monoclinic CsRbK2I4 [#10], at 4 GPa by B1WC → calculated band-gap energy 5.2 eV
monoclinic GaNbO4 (gallium niobate) [#12] by r2SCAN meta-GGA (remark: without LO-TO splitting) → ω_max(Γ) 919 1/cm
hexagonal ordered Cu3Al0.5Ga0.5 [#187] by DFT (PBEsol) → electron-phonon resistivity at 300 K 5 μΩ cm
rhombohedral PtHgF6 [#148] by DFT (PBEsol) → mean atomic volume 14 Å^3/atom
rhombohedral Pb2CdSnTe4 [#160], -1% uniaxial strain along [0001] by HISS → calculated smallest valence-to-conduction band gap at the same k-point 1.166 eV, E_strain 0.252 meV atom⁻¹, stress along the uniaxial loading direction (positive for tension) -0.228 GPa
SrPt2Zn3 [P6/mmm], +1.12% shear strain between [11-20] and [1-100] by r2SCAN meta-GGA (remark: without LO-TO splitting) → ω_max(Γ) 219 1/cm
tetragonal HfGeO4 (hafnium germanate) [#141] by DFT (PBEsol) → average electronic part of the relative permittivity 4.350, direction-averaged n(0) 2.086
hexagonal Rb2Ag2SeTe [#187] by AM05 → mean atomic volume 31 Å^3/atom
trigonal RbLiZnO2 [#156] by PBEsol+D3 → hole conductivity effective mass (directional harmonic mean) 1.362 mₑ
Hf2IrCo3 [R-3m] by DFT-LDA → DOS within ~0.2 eV of E_F 1.302 states/eV per atom, spin polarisation near the Fermi level -29.17 %, largest local magnetic moment (spin contribution) 0.867 μB
monoclinic ordered Na0.4K0.6Br [#12], on the lattice of Na2Tl3Br5 by rev-vdW-DF2 → calculated band-gap energy 4.0 eV
tetragonal ordered In0.5Al0.5N [#122], -1.5% uniaxial strain along [001] by r2SCAN meta-GGA → lattice constant a 4.735 angstrom, length of lattice vector c 9.045 angstrom, calculated density 5.562 g/cm³, mean NN distance 1.961 angstrom, shortest center-to-vertex distance in the In coordination polyhedron 2.164 angstrom, first-shell In bond distance (max.) 2.164 angstrom
tetragonal Ca3MgAg2 [#123] by DFT (PBEsol) → DOS within ~0.4 eV of E_F 0.728 states/eV per atom
rhombohedral SrBi2Ga2O7 [#155], on the lattice of SrBi2Al2O7 by r2SCAN meta-GGA (remark: without LO-TO splitting) → ω_max(Γ) 852 1/cm
trigonal In5AlP4Sb2 [#156] by DFT-LDA → formation energy from the elements -0.2 eV atom⁻¹
HfTiZn2 [P4/mmm] by PBEsol+DMFT → largest long-lived d-shell local moment in the paramagnetic state 0.424 μB, largest instantaneous d-shell magnetic moment 1.748 μB, quasiparticle mass enhancement factor m*/m_b 1.277
tetragonal HfTi2Au [#123], on the lattice of HfZr2Au by PET-OMat-S (machine-learned potential) → lowest optical phonon frequency at Γ (imaginary shown as negative) 50.69 1/cm
tetragonal Ag2ZnSnS4 (silver zinc tin sulfide) [#121] by N12-SX → calculated smallest valence-to-conduction band gap at the same k-point 1.419 eV
tetragonal RbNaLi2S2 [#99] by r2SCAN meta-GGA → mean atomic volume 22 Å^3/atom
orthorhombic Li3Sc3Ag3Al2Ga [#44] by rev-vdW-DF2 (remark: doubtful: it includes the strain energy of another functional's geometry) → mixing enthalpy with respect to F-43m LiScAgAl and F-43m LiScAgGa -0.098 meV atom⁻¹
Mo2N [P63/mmc] by HSE06 hybrid DFT → DOS within ~0.2 eV of E_F 0.522 states/eV per atom
trigonal LiInGeF6 [#149] by LC-ωPBE → calculated band-gap energy 9.9 eV
tetragonal Ti2Pt2Pd2InAl [#115] by r2SCAN meta-GGA (remark: without LO-TO splitting) → ω_max(Γ) 301 1/cm
cubic MgHf3P4 [#221] by DFT (PBEsol) → mean atomic volume 18 Å^3/atom